Simulation summary

Formula	Symmetry	System	Theory	Result
Sc4As3Te	P63/mmc	P on the As site (site 1 of 2), site fraction 1/18	HSE06	substitution energy -0.20 eV
PdNiGe (10-10) surface	P-62m	16.1 Å thick film	HSE06	work function Φ 4.60 eV